PBE gives TaNbMo2As4 (Pm) a DOS within ~0.2 eV of E$_F$ of 0.585 states/eV per atom.

r²SCAN+rVV10 predicts that PdSn$_4$ (Ccce, #68) (-1.5% biaxial strain in the (100) plane) (remark: doubtful) has a DOS within ~0.2 eV of E$_F$ of 0.328 states/eV per atom.

PBEsol gives Co$_3$Cu$_4$ (R$\bar{3}$m, #166) (+3% biaxial strain in the (0001) plane) a DOS within ~0.2 eV of E$_F$ of 0.986 states/eV per atom, a spin polarisation near the Fermi level of -65.19 %, a maximum spin magnetic moment on a single atom of 1.604 μ_B, an E(ε) − E(0) of 22.63 meV atom⁻¹ and a half-trace of the in-plane stress tensor (compression negative) of 10.63 GPa.

PBEsol gives rock-salt CrN (Fm-3m) (remark: not the ground state) a DOS within ~0.2 eV of E$_F$ of 1.198 states/eV per atom, a mean Fermi velocity ⟨v$_F$⟩ of 2.441 10⁵ m/s, a spin polarisation near the Fermi level of 59.00 %, a Hill-averaged shear modulus G$_H$ of 94.67 GPa, a VRH Young's modulus of 244.0 GPa and a C$_{12}$ of 79.77 GPa. Experimentally, CrN (Fm-3m) has a Young's modulus of 400 GPa (298 K).